Calculated properties

PBEsol+U predicts that chalcopyrite CuGaSe2(110) surface (6.0-Å-thick slab) (remark: doubtful: it includes the strain energy of another functional's geometry) has a surface formation energy of 0.42 J m⁻². DFT-LDA gives CaPtGa(010) surface (Pnma) (4.4-Å-thick slab) (remark: doubtful: it includes the strain energy of another functional's geometry) a surface formation energy of 1.19 J m⁻².